PBEsol ΔSCF on r2SCAN+rVV10 geometries run on amorphous SiO₂ surface with Si-CH₃ species at an areal density of 4.1 nm⁻², C atom (in a molecule with no bond to the surface; bonded to 2 H, O and C; one of 3 alike) of intact adsorbed (3-aminopropyl)triethoxysilane, adsorbed at an areal density of 0.69/nm² (remark: not checked against measurements; one small patch, and a learned potential made the glass) finished: core-level C 1s binding-energy shift (relative to C bonded to 2 H, O and C in gaseous APTES) = -0.25 eV